DFT results

compound & symmetry & case & method & remark & result \\
\hline
AlAsGa$_{2}$Sb$_{2}$ & P3m1 & +1.5% biaxial strain in (0001), no Poisson relaxation & WC & - & energy relative to the unstrained cell 5.050 meV/atom; mean in-plane stress, positive in tension 1.946 GPa \\
Ag$_{2}$PbO$_{2}$ (silver lead oxide) & C2/c & uniaxially strained by -2% along [100] & GGA-PBE & - & energy relative to the unstrained cell 0.954 meV/atom; uniaxial stress, positive in tension -0.750 GPa \\
cassiterite (O$_{2}$Sn) & - & uniaxially strained by -3% along [001] & GGA-PBEsol & - & energy relative to the unstrained cell 11.12 meV/atom; uniaxial stress, positive in tension -9.700 GPa \\
NbP (niobium phosphide) & I4$_{1}$md & (110)-plane biaxial strain: -3% & SevenNet-0 (machine-learned potential) & - & energy relative to the unstrained cell 29.76 meV/atom; mean in-plane stress, positive in tension -10.40 GPa \\
Ni-Pt-Ag-Cu compound NiPtAg$_{6}$Cu$_{8}$ & Pm & (010)-plane biaxial strain: +1.2% & PET-OMAD-S (machine-learned potential) & - & energy relative to the unstrained cell 2.786 meV/atom; mean in-plane stress, positive in tension 2.699 GPa \\
InGa$_{3}$As$_{4}$ (indium gallium arsenide) & P$\bar{4}$3m & +2.4% biaxial strain in (001), no Poisson relaxation & r²SCAN & doubtful: it includes the strain energy of another functional's geometry & energy relative to the unstrained cell 8.449 meV/atom \\
Co3NiFe4 & Im-3m & -1.5% uniaxial strain along [001] & MACE-MPA-0 (machine-learned potential) & - & energy relative to the unstrained cell 1.064 meV/atom; uniaxial stress, positive in tension -1.978 GPa \\
Co$_{3}$NiSi$_{8}$ (cobalt nickel silicide) & Pm$\bar{3}$m & +2% [110] uniaxial strain, lateral dimensions fixed & GFN1-xTB (tight binding) & - & energy relative to the unstrained cell 3.584 meV/atom; uniaxial stress, positive in tension 3.787 GPa \\
K2TaNbO6 & Amm2 & +1.5% biaxial strain in the (001) plane & GGA-PBEsol & - & energy relative to the unstrained cell 6.996 meV/atom; mean in-plane stress, positive in tension 6.098 GPa \\
Ge$_{2}$SiSn$_{3}$ & Imm2 & (001)-plane biaxial strain: +2% & LDA & - & energy relative to the unstrained cell 6.388 meV/atom; mean in-plane stress, positive in tension 1.845 GPa \\
Sn2Ge3Se5 & C2/m & +1% biaxial strain in the (001) plane & GGA-PBEsol & - & energy relative to the unstrained cell 1.611 meV/atom; mean in-plane stress, positive in tension 1.156 GPa \\
MgGd2Ge2 & P4/mbm & +1.5% uniaxial strain along [001], other dimensions held & MACE-MPA-0 (machine-learned potential) & - & energy relative to the unstrained cell 2.443 meV/atom; uniaxial stress, positive in tension 2.225 GPa \\